DFT results

rhombohedral InNa3Cl6 [No. 146], mercury at the sodium position (site 3 of 3), substituted fraction x = 1/9 by DFT-LDA (remark: doubtful: it includes the strain energy of another functional's geometry) → substitution energy 3.77 eV
monoclinic PbGeP2O8 [No. 15] by r²SCAN → lattice constant a 16.52 Å, lattice constant b 5.065 Å, lattice constant c 7.981 Å